Simulation summary

crystal, symmetry, method, volume [Å³/atom]
Mg3B3C3Bi, R3, r2SCAN, 13.9